formula; space group; method; phonon energy at which the cumulative resistivity at 77 K reaches 50% of its total [meV]
ZrNiAl-type LaPtSn; -; r2SCAN meta-GGA; 9.0
A15 Mo3Al; -; r2SCAN meta-GGA; 23
La3As2Te; P-3m1; r2SCAN meta-GGA; 14
NiAs-type NiBi; P63/mmc; r2SCAN meta-GGA; 10
zirconium carbosulfide MAX phase; -; r2SCAN meta-GGA; 22
MgCu2-type SrAl2; Fd-3m; r2SCAN meta-GGA; 18
PrCuIn; P-62m; r2SCAN meta-GGA; 9.7
La2Mg4NiCu; Amm2; r2SCAN meta-GGA; 9.2
Zr4C3N; Pm-3m; r2SCAN meta-GGA; 21
YRuSi; Pnma; r2SCAN meta-GGA; 15
Hf4BN3; Pm-3m; PBEsol + spin-orbit coupling; 14
Zr4Al11Ge; Pmmm; r2SCAN meta-GGA; 19
Sc2In2N; R-3m; r2SCAN meta-GGA; 9.1
Sc3Ru2Pd; P4/mmm; r2SCAN meta-GGA; 15
CaYS2; R-3m; r2SCAN meta-GGA; 14
In3Se2; R-3m; r2SCAN meta-GGA; 8.6
Sr2Rh2Zn3; C2/m; r2SCAN meta-GGA; 11
Pt5PbSi; P4/mmm; PBEsol + spin-orbit coupling; 8.7
Li2CdSn; Fm-3m; r2SCAN meta-GGA; 4.8
CaGaSn; P63/mmc; PBEsol + spin-orbit coupling; 9.6
ThRhSn; P-62m; r2SCAN meta-GGA; 9.1
CaBe2Ge2-type LaNi2As2; -; r2SCAN meta-GGA; 5.3
HfZr4C5; I4/mmm; PBEsol + spin-orbit coupling; 19
Mo3S4; R-3; r2SCAN meta-GGA; 12